According to AM05, neutral antisite Zn on the Ir sublattice (Zn<sub>Ir</sub>) in rhombohedral ZnNi<sub>2</sub>IrSc<sub>4</sub> (space group R-3m, no. 166) (32-atom cell, from the pure elements) (remark: doubtful: it includes the strain energy of another functional's geometry) has a formation energy of 1.53 eV.